Crystal & Space group & Case & Functional & Remark & Result & lab value \\
\hline
monoclinic Se$_{2}$S & P2$_{1}$ & -1.2% (001) biaxial strain & HSE06+D3 & - & computed VBM–CBM gap 2.58 eV & - \\
monoclinic K$_{2}$ZrTiO$_{6}$ (potassium zirconium titanium oxide) & Cm & +1.6% uniaxial strain parallel to [100] & PET-OMAD-S (machine-learned potential) & - & atomic volume 13.3 Å³/atom & - \\
monoclinic CuF$_{3}$ (copper trifluoride) & C2/m & - & r²SCAN & - & largest atomic spin magnetic moment 1.153 μ_B & - \\
trigonal ordered GaP$_{0.5}$As$_{0.5}$ & P$\bar{3}$m1 & with the lattice vectors of Al$_{2}$PAs & r²SCAN & - & mean density of states in a window of roughly ±0.4 eV centred on E$_{F}$ 0.315 states/eV per atom & - \\
LiMgPtSb & F-43m & - & MACE-MPA-0 (machine-learned potential) & - & G$_{VRH}$ 23.11 GPa; Young's modulus (Voigt–Reuss–Hill average) 63.20 GPa; C$_{11}$ 90.70 GPa; C$_{12}$ 73.68 GPa; C$_{44}$ 43.89 GPa; isotropic Poisson ratio (VRH) 0.367 & - \\
Nb3VSe10 & Pm & - & r2SCAN+D3(BJ) & - & formation enthalpy -0.58 eV/atom & - \\
monoclinic ordered Ge$_{0.75}$Si$_{0.25}$ & C2/m & +1% uniaxial strain parallel to [100] & r²SCAN & - & atomic volume 22.2 Å³/atom & - \\
tetragonal Mn$_{3}$Co$_{4}$ intermetallic & I4mm & - & r²SCAN & - & magnetic moment per atom 2.60 μB per atom & - \\
Os3Ge & Pm-3m & - & PBEsol & - & ρ 18.82 g/cm³; mean nearest-neighbour (NN) spacing 2.717 Å; unit cell dimension a 3.843 Å; average distance from the Os site to its 12 nearest neighbors 2.717 Å & - \\
tetragonal Mn$_{4}$FePtPd$_{4}$ intermetallic & P4mm & with the lattice vectors of Mn$_{4}$FePtNi$_{4}$ & r²SCAN & - & mean density of states in a window of roughly ±0.2 eV centred on E$_{F}$ 0.339 states/eV per atom; spin polarization near the Fermi level -28.19 %; largest atomic spin magnetic moment 4.043 μ_B & - \\
orthorhombic PbPtO3 & Cmcm & - & revTPSS & doubtful: it includes the strain energy of another functional's geometry & formation enthalpy -0.72 eV/atom & - \\
Mn2RuSn & F-43m & spins parallel & PBEsol & - & unit cell dimension a 6.167 Å; ρ 9.335 g/cm³; mean nearest-neighbour (NN) spacing 2.670 Å & - \\
monoclinic Zr$_{2}$NbSnS$_{8}$ (zirconium niobium tin sulfide) & P2/m & - & HSE06+D3(BJ) & - & wavenumber of the lowest-lying optical phonon at the Brillouin zone centre (negative if imaginary) 50.23 cm^-1 & - \\
rhombohedral CuAlS$_{2}$ (copper aluminium disulphide) & R3m & - & PBE0 & - & computed VBM–CBM gap 1.56 eV & CuAlS2 (chalcopyrite, I-42d): band gap = 3.49 eV (300 K, direct, electroreflectance) \\
Cu2ZnSnS2Se2 & C2 & - & PET-OMAD-S (machine-learned potential) & - & G$_{VRH}$ 25.83 GPa; Young's modulus (Voigt–Reuss–Hill average) 68.93 GPa; isotropic Poisson ratio (VRH) 0.334; longitudinal wave velocity of the polycrystalline aggregate 4.429 km/s; S-wave velocity of the polycrystalline material 2.211 km/s; Θ$_{D}$ (elastic) 267.9 K & - \\
orthorhombic Sr$_{3}$LaSe$_{4}$ (strontium lanthanum selenide) & Cmmm & - & MS-B86bl & - & mean density of states in a window of roughly ±0.2 eV centred on E$_{F}$ 0.295 states/eV per atom & - \\
orthorhombic Rh$_{3}$Au intermetallic & Cmmm & - & PET-OMAD-S (machine-learned potential) & - & G$_{VRH}$ 113.9 GPa; Young's modulus (Voigt–Reuss–Hill average) 295.3 GPa; isotropic Poisson ratio (VRH) 0.296; longitudinal wave velocity of the polycrystalline aggregate 5.169 km/s; S-wave velocity of the polycrystalline material 2.783 km/s; Θ$_{D}$ (elastic) 381.4 K & - \\
BaCu2O2 & I41/amd & - & r²SCAN & - & orientationally averaged effective hole mass (harmonic average) 0.960 m₀ & - \\
Cu2InGaO4 & P-6m2 & - & r2SCAN+D3(BJ)-ATM & - & formation enthalpy -1.37 eV/atom & - \\
Fe6AlGe & P-6m2 & no spin & r²SCAN & - & mean density of states in a window of roughly ±0.2 eV centred on E$_{F}$ 2.382 states/eV per atom; E − E$_{FM}$ (reference started ferromagnetic) 852.9 meV per Fe atom & - \\
tetragonal Sc$_{2}$Pd$_{2}$Pb intermetallic & P4/mbm & +1.5% (110) biaxial strain & PBEsol & doubtful & energy difference ΔE with respect to the unstrained lattice 4.006 meV atom⁻¹ & - \\
monoclinic Ca$_{2}$V$_{3}$O$_{8}$ (calcium vanadium oxide) & C2/m & - & HISS & - & largest atomic spin magnetic moment 0.852 μ_B & - \\
Ti2HfTaC2N2 & C2/m & - & r²SCAN & - & mean density of states in a window of roughly ±0.4 eV centred on E$_{F}$ 0.332 states/eV per atom & - \\
Fe2CoMn3 & P2/m & -1.5% biaxial strain in the (010) plane & HSE06 & - & computed VBM–CBM gap 0.00 eV & - \\
orthorhombic Ag$_{3}$CuRu$_{2}$ intermetallic & Amm2 & - & SevenNet-l3i5 (machine-learned potential) & without LO-TO splitting & highest optical phonon frequency at Γ 209 cm^-1 & - \\
tetragonal Ti$_{8}$AgPdZn$_{2}$ intermetallic & I4/mmm & -1% uniaxial strain parallel to [001] & r²SCAN & - & atomic volume 16.3 Å³/atom & - \\
rhombohedral Hg$_{2}$BiSbO$_{6}$ & R$\bar{3}$ & - & G0W0+BSE & - & binding energy E$_{b}$ of the lowest-energy direct exciton 0.343 eV; spectral position of the lowest-energy bright exciton 2.623 eV; onset energy of strong light absorption (abs. coeff. 10/μm) 2.509 eV; power reflection coefficient at 589 nm 23.42 %; index of refraction at 589 nm 2.875 & - \\
monoclinic Mg$_{2}$CdZnS$_{4}$ (magnesium cadmium zinc sulfide) & Cm & - & r²SCAN & - & computed VBM–CBM gap 2.65 eV & - \\
orthorhombic TaRh intermetallic & Pmma & - & PET-OMAD-S (machine-learned potential) & - & G$_{VRH}$ 76.56 GPa; Young's modulus (Voigt–Reuss–Hill average) 207.5 GPa; maximum zone-centre phonon frequency ω$_{max}$ of the modelled cell 212.1 cm^-1; isotropic Poisson ratio (VRH) 0.355; longitudinal wave velocity of the polycrystalline aggregate 4.714 km/s; S-wave velocity of the polycrystalline material 2.235 km/s & - \\
orthorhombic KNbO$_{3}$ (potassium metaniobate) & Amm2 & under +4.5% shear between [001] and [100] & WC & doubtful: the cells may differ in a second way, such as a distortion that only some of them made, so their differences needn't come from the stated change & computed VBM–CBM gap 2.31 eV & - \\
hexagonal La$_{2}$Cu$_{2}$PbSn intermetallic & P$\bar{6}$m2 & +1.6% (0001) biaxial strain, out-of-plane dimension fixed & r²SCAN & - & mean nearest-neighbour (NN) spacing 2.934 Å; shortest bond length from Pb to its first coordination sphere 2.700 Å; distance from lead to the furthest atom in its first coordination sphere 2.700 Å & - \\
double perovskite Ba$_{2}$LuBiO$_{6}$ & - & - & PBEsol+D3(BJ) & - & atomic volume 15.2 Å³/atom & - \\